Relaxed structures from a DFT study of N on O's site next to Ta on Hf's site in HfZrO4 (Pc); polar orthorhombic phase, Hf and Zr in alternate (001) planes, at a 4-fold site of O

They can include metastable forms, forms that only their symmetry keeps from distorting, and reference structures, such as a clean host or a free molecule. Many lattices were held, and may come from another functional. Learned potentials proposed many of the starting structures, and made any amorphous part.

A supercell with the defect (15 Hf, 1 N, 63 O, 1 Ta and 16 Zr atoms, charge -2), relaxed in r2SCAN:
96
Lattice="10.5309 0 -0.0159 -0.0154 5.0511 10.1562 5.2654 -10.1022 -0.008" pbc="T T T"
Hf 8.099 -6.202 0.005
Hf 13.346 -6.228 -0.015
Hf 5.475 -3.856 0.009
Hf 10.706 -3.904 -0.011
Hf 2.815 -1.187 0
O 4.073 -4.861 1.247
O 6.68 -0.206 1.223
O 4.063 0.2 1.222
O 9.32 0.184 1.23
O 6.707 -5.237 1.28
O 11.979 -5.237 1.254
O 9.355 -4.887 1.275
O 1.419 -0.195 1.259
O 11.214 -7.933 1.68
O 5.934 -7.938 1.81
O 8.599 -7.212 1.846
O 13.86 -7.209 1.78
O 5.953 -2.892 1.849
O 11.214 -2.872 1.786
O 3.319 -2.173 1.79
O 8.578 -2.166 1.801
Zr 5.097 -6.233 2.525
Zr 13.001 -3.846 2.517
Zr 10.363 -1.173 2.514
Zr 2.472 1.174 2.526
Zr 7.7 1.158 2.5
Zr 10.437 -6.327 2.622
Zr 7.748 -3.87 2.558
Zr 5.122 -1.132 2.587
O 3.699 0.052 3.693
O 6.48 -5.252 3.819
O 11.723 -5.13 3.798
O 3.845 -4.859 3.808
O 9.111 -4.914 3.824
O 1.16 -0.18 3.825
O 9.135 0.245 3.784
N 6.488 -0.092 3.873
O 12.293 -7.636 4.069
O 12.418 -2.824 4.346
O 9.766 -2.185 4.321
O 7.161 -7.923 4.367
O 15.049 -7.235 4.359
O 7.182 -2.873 4.394
O 4.534 -2.213 4.387
O 9.841 -7.32 4.451
Hf 8.077 -6.26 5.078
Hf 13.345 -6.204 5.062
Hf 5.449 -3.875 5.076
Hf 10.671 -3.848 5.057
Hf 2.798 -1.149 5.062
Hf 8.041 -1.1 5.052
Hf 10.684 1.172 5.056
Ta 5.767 1.199 5.193
O 6.676 -5.266 6.33
O 11.924 -5.257 6.31
O 9.297 -4.852 6.324
O 14.567 -4.832 6.312
O 11.945 -0.188 6.323
O 4.08 0.232 6.26
O 9.323 0.154 6.314
O 6.601 -0.371 6.446
O 5.909 -2.947 6.942
O 11.206 -2.895 6.876
O 8.579 -2.177 6.889
O 3.297 -2.144 6.905
O 0.665 2.148 6.905
O 3.276 2.916 6.934
O 8.585 2.935 6.885
O 5.878 2.135 7.015
Zr 7.696 1.172 7.529
Zr 10.34 -6.21 7.613
Zr 15.63 -6.235 7.592
Zr 7.716 -3.855 7.601
Zr 12.999 -3.87 7.582
Zr 5.065 -1.174 7.613
Zr 10.355 -1.185 7.61
Zr 2.481 1.176 7.597
O 6.484 -5.244 8.894
O 11.759 -5.244 8.857
O 9.11 -4.869 8.867
O 14.384 -4.859 8.865
O 6.486 -0.193 8.933
O 11.758 -0.202 8.881
O 3.852 0.193 8.879
O 9.137 0.185 8.88
O 12.441 -2.863 9.398
O 9.788 -2.203 9.411
O 1.906 2.174 9.443
O 9.815 2.861 9.44
O 7.184 -2.867 9.473
O 4.534 -2.192 9.459
O 7.169 2.2 9.459
O 4.537 2.873 9.46
Hf 5.434 -3.876 10.143
Hf 10.687 -3.893 10.1
Hf 8.072 3.864 10.13

A supercell with the defect (15 Hf, 1 N, 63 O, 1 Ta and 16 Zr atoms, charge -2), relaxed in HSE06:
96
Lattice="10.5309 0 -0.0159 -0.0154 5.0511 10.1562 5.2654 -10.1022 -0.008" pbc="T T T"
Hf 5.447 -8.921 -0.005
Hf 8.098 -6.205 0.013
Hf 13.347 -6.233 -0.008
Hf 10.705 -3.901 -0.004
Hf 5.478 -3.848 0.018
Hf 2.815 -1.194 0.008
O 4.089 -4.875 1.249
O 6.695 -0.19 1.232
O 4.076 0.186 1.226
O 9.333 0.173 1.238
O 6.723 -5.225 1.288
O 11.996 -5.22 1.254
O 9.371 -4.902 1.28
O 1.43 -0.185 1.265
O 11.227 -7.917 1.677
O 5.945 -7.922 1.797
O 8.61 -7.232 1.834
O 13.871 -7.224 1.767
O 5.965 -2.876 1.838
O 11.224 -2.857 1.774
O 3.33 -2.193 1.773
O 8.59 -2.182 1.792
Zr 5.093 -6.232 2.532
Zr 12.994 -3.842 2.525
Zr 10.361 -1.175 2.523
Zr 2.464 1.174 2.534
Zr 7.702 1.16 2.514
Zr 10.43 -6.329 2.633
Zr 7.743 -3.867 2.571
Zr 5.116 -1.133 2.595
O 3.673 0.022 3.679
O 6.462 -5.239 3.821
O 11.702 -5.118 3.794
O 3.826 -4.874 3.808
O 9.093 -4.925 3.826
O 1.142 -0.167 3.826
O 9.124 0.231 3.786
N 6.483 -0.087 3.877
O 12.295 -7.629 4.068
O 15.044 -7.245 4.343
O 12.409 -2.814 4.331
O 9.757 -2.195 4.309
O 7.156 -7.914 4.352
O 9.841 -7.322 4.438
O 7.174 -2.864 4.382
O 4.528 -2.226 4.37
Hf 8.081 -6.268 5.089
Hf 13.349 -6.211 5.073
Hf 5.449 -3.87 5.087
Hf 10.67 -3.843 5.064
Hf 2.799 -1.156 5.072
Hf 8.037 -1.101 5.059
Hf 10.683 1.176 5.063
Ta 5.786 1.2 5.203
O 6.69 -5.255 6.338
O 11.939 -5.242 6.315
O 9.312 -4.862 6.33
O 14.582 -4.845 6.319
O 11.955 -0.177 6.327
O 9.33 0.147 6.319
O 4.094 0.216 6.264
O 6.607 -0.363 6.457
O 5.923 -2.932 6.929
O 11.218 -2.878 6.863
O 3.312 -2.162 6.893
O 8.589 -2.19 6.879
O 0.677 2.165 6.891
O 3.29 2.901 6.924
O 8.601 2.924 6.876
O 5.892 2.154 7.014
Zr 7.692 1.177 7.527
Zr 10.339 -6.209 7.623
Zr 15.629 -6.236 7.602
Zr 12.996 -3.866 7.592
Zr 7.713 -3.85 7.611
Zr 5.067 -1.173 7.62
Zr 10.35 -1.188 7.617
Zr 2.477 1.177 7.605
O 6.467 -5.23 8.896
O 11.741 -5.229 8.86
O 9.095 -4.881 8.869
O 14.367 -4.873 8.866
O 6.471 -0.18 8.937
O 11.741 -0.191 8.88
O 3.834 0.177 8.875
O 9.121 0.173 8.882
O 12.433 -2.853 9.384
O 4.526 -2.203 9.443
O 9.782 -2.213 9.399
O 1.898 2.185 9.425
O 7.165 2.211 9.448
O 4.53 2.864 9.446
O 9.809 2.853 9.429
O 7.175 -2.855 9.458
Hf 10.687 -3.886 10.114
Hf 8.071 3.858 10.141

A supercell with the defect (15 Hf, 1 N, 63 O, 1 Ta and 16 Zr atoms, charge -2), relaxed in PBEsol:
96
Lattice="10.5309 0 -0.0159 -0.0154 5.0511 10.1562 5.2654 -10.1022 -0.008" pbc="T T T"
Hf 8.098 -6.204 0.006
Hf 13.347 -6.229 -0.014
Hf 5.475 -3.857 0.01
Hf 10.706 -3.903 -0.01
Hf 2.816 -1.187 0
O 6.678 -0.207 1.233
O 4.063 0.198 1.231
O 9.318 0.185 1.241
O 6.707 -5.235 1.289
O 11.976 -5.236 1.261
O 4.071 -4.862 1.254
O 9.356 -4.889 1.286
O 1.418 -0.194 1.268
O 11.216 -7.932 1.681
O 5.937 -7.933 1.806
O 8.599 -7.216 1.841
O 13.86 -7.211 1.783
O 5.958 -2.888 1.843
O 11.217 -2.867 1.784
O 3.322 -2.176 1.79
O 8.584 -2.172 1.794
Zr 5.095 -6.231 2.526
Zr 12.998 -3.849 2.516
Zr 10.36 -1.171 2.515
Zr 2.47 1.174 2.527
Zr 7.692 1.159 2.505
Zr 10.431 -6.325 2.617
Zr 7.745 -3.869 2.56
Zr 5.119 -1.132 2.584
O 3.705 0.062 3.702
O 6.48 -5.251 3.825
O 11.723 -5.137 3.801
O 3.844 -4.855 3.812
O 9.11 -4.917 3.829
O 1.159 -0.182 3.83
O 9.131 0.251 3.79
N 6.48 -0.096 3.875
O 12.296 -7.651 4.082
O 12.415 -2.828 4.337
O 9.763 -2.182 4.315
O 7.159 -7.924 4.359
O 9.837 -7.332 4.437
O 15.051 -7.229 4.352
O 7.18 -2.868 4.385
O 4.531 -2.209 4.38
Hf 8.076 -6.26 5.079
Hf 13.345 -6.202 5.061
Hf 5.452 -3.87 5.078
Hf 10.67 -3.847 5.055
Hf 2.793 -1.152 5.059
Hf 8.039 -1.088 5.056
Hf 10.683 1.175 5.057
Ta 5.743 1.192 5.186
O 6.677 -5.264 6.339
O 11.926 -5.253 6.318
O 9.298 -4.855 6.331
O 14.567 -4.833 6.321
O 11.944 -0.188 6.332
O 4.075 0.235 6.264
O 9.325 0.155 6.327
O 6.602 -0.362 6.458
O 5.914 -2.94 6.937
O 11.21 -2.891 6.872
O 8.583 -2.18 6.887
O 3.3 -2.149 6.897
O 0.673 2.155 6.902
O 3.286 2.908 6.927
O 8.591 2.924 6.876
O 5.901 2.146 6.982
Zr 7.701 1.168 7.538
Zr 10.342 -6.21 7.611
Zr 15.625 -6.232 7.59
Zr 7.714 -3.854 7.603
Zr 12.997 -3.871 7.582
Zr 5.058 -1.169 7.611
Zr 10.355 -1.187 7.611
Zr 2.475 1.175 7.6
O 6.482 -5.245 8.897
O 11.759 -5.246 8.862
O 9.11 -4.87 8.871
O 14.383 -4.858 8.87
O 6.485 -0.194 8.937
O 11.755 -0.202 8.885
O 3.851 0.195 8.882
O 9.134 0.186 8.888
O 12.439 -2.864 9.394
O 9.788 -2.202 9.408
O 1.906 2.172 9.439
O 7.167 2.201 9.443
O 4.537 2.871 9.449
O 9.813 2.861 9.431
O 7.184 -2.87 9.468
O 4.533 -2.19 9.452
Hf 5.434 -3.876 10.143
Hf 10.688 -3.895 10.1
Hf 8.073 3.865 10.13

A supercell with the defect (15 Hf, 1 N, 63 O, 1 Ta and 16 Zr atoms, charge -2), relaxed in RPBE:
96
Lattice="10.5309 0 -0.0159 -0.0154 5.0511 10.1562 5.2654 -10.1022 -0.008" pbc="T T T"
Hf 8.098 -6.202 -0.004
Hf 13.344 -6.229 -0.019
Hf 5.473 -3.861 0
O 4.053 -4.846 1.248
O 6.663 -0.224 1.22
O 4.048 0.213 1.223
O 9.304 0.196 1.228
O 11.958 -5.251 1.257
O 6.689 -5.249 1.277
O 9.339 -4.874 1.276
O 1.405 -0.206 1.257
O 11.202 -7.943 1.687
O 5.925 -7.949 1.83
O 13.85 -7.2 1.798
O 11.203 -2.88 1.805
O 3.308 -2.156 1.817
O 8.568 -2.158 1.816
O 8.586 -7.199 1.865
O 5.942 -2.903 1.865
Zr 5.092 -6.231 2.516
Zr 7.743 -3.874 2.549
Zr 12.998 -3.848 2.509
Zr 10.359 -1.168 2.505
Zr 2.475 1.17 2.518
Zr 7.692 1.151 2.488
Zr 10.434 -6.323 2.609
Zr 5.124 -1.127 2.575
O 3.736 0.096 3.709
O 6.492 -5.268 3.812
O 11.733 -5.145 3.793
O 9.122 -4.9 3.817
O 3.855 -4.843 3.802
O 1.179 -0.198 3.816
O 9.143 0.268 3.776
N 6.494 -0.104 3.858
O 12.3 -7.656 4.068
O 9.783 -2.161 4.332
O 15.066 -7.214 4.374
O 7.197 -2.887 4.404
O 12.436 -2.845 4.365
O 4.55 -2.189 4.4
O 1.911 2.159 4.389
O 9.849 -7.311 4.459
Hf 10.67 -3.847 5.048
Hf 8.04 -1.09 5.043
Hf 10.687 1.172 5.049
Hf 8.076 -6.258 5.068
Hf 13.341 -6.207 5.054
Hf 5.449 -3.875 5.066
Hf 2.802 -1.143 5.05
Ta 5.75 1.191 5.178
O 6.66 -5.278 6.327
O 11.907 -5.27 6.308
O 9.282 -4.843 6.321
O 14.55 -4.82 6.31
O 11.931 -0.202 6.322
O 4.062 0.249 6.264
O 9.313 0.165 6.315
O 6.586 -0.383 6.437
O 11.192 -2.909 6.897
O 8.569 -2.168 6.907
O 3.282 -2.133 6.921
O 11.187 2.137 6.911
O 8.572 2.938 6.898
O 5.896 -2.958 6.962
O 5.876 2.125 7.008
O 3.266 2.924 6.951
Zr 7.696 1.163 7.521
Zr 10.339 -6.21 7.599
Zr 15.624 -6.231 7.58
Zr 7.711 -3.858 7.591
Zr 12.994 -3.875 7.57
Zr 5.056 -1.173 7.609
Zr 10.353 -1.184 7.601
Zr 2.477 1.169 7.589
O 11.771 -5.264 8.847
O 6.494 -5.263 8.885
O 9.119 -4.857 8.858
O 14.395 -4.844 8.856
O 6.497 -0.211 8.921
O 11.768 -0.218 8.874
O 3.863 0.209 8.876
O 9.145 0.2 8.873
O 12.458 -2.886 9.411
O 9.804 -2.184 9.424
O 9.831 2.878 9.45
O 7.202 -2.888 9.487
O 4.552 -2.17 9.475
O 1.925 2.151 9.462
O 7.184 2.178 9.463
O 4.555 2.891 9.471
Hf 5.436 -3.879 10.135
Hf 10.688 -3.897 10.086
Hf 10.69 1.146 10.137
Hf 2.799 3.864 10.149
Hf 8.072 3.864 10.118
